DFT results

* orthorhombic CrO₃ [Ama2], compare: mixture: BEEF-vdW formation energy in BEEF-vdW -1.655 eV per atom, spread of the formation energy over BEEF-vdW's ensemble 0.204 eV per atom, spread of the energy above the mixture of its competing phases 135 meV per atom, share of the ensemble in which it lies below the mixture of its competing phases 96 %; vs measured: formation enthalpy -140 kcal/mol (298 K)
* rhombohedral LaAlF₆ [R3̄], compare: mixture: BEEF-vdW formation energy in BEEF-vdW -3.909 eV per atom, spread of the formation energy over BEEF-vdW's ensemble 0.300 eV per atom, spread of the energy above the mixture of its competing phases 13 meV per atom, share of the ensemble in which it lies below the mixture of its competing phases 0.0 %
* hexagonal Hf₂N₂Po [P6₃/mmc], compare: mixture: BEEF-vdW formation energy in BEEF-vdW -1.198 eV per atom, spread of the formation energy over BEEF-vdW's ensemble 0.226 eV per atom, spread of the energy above the mixture of its competing phases 73 meV per atom, share of the ensemble in which it lies below the mixture of its competing phases 6 %